{"compound": "RbCrF4", "space_group": "P4/mbm", "method": "PBE+U", "ΔEf [eV/atom]": -3.1}
{"compound": "ordered Ta₀.₇₅Nb₀.₂₅C", "space_group": "C2/m", "system": "C2/m ordering, 46% unlike pairs", "method": "GGA-PBE", "ΔEf [eV/atom]": -0.6}
{"compound": "HfTi2VO8", "space_group": "Cmm2", "method": "revPBE", "remark": "doubtful: it includes the strain energy of another functional's geometry", "ΔEf [eV/atom]": -2.9}
{"compound": "In₂SnSe₄", "space_group": "I4̄m2", "method": "r2SCAN meta-GGA", "ΔEf [eV/atom]": -0.5}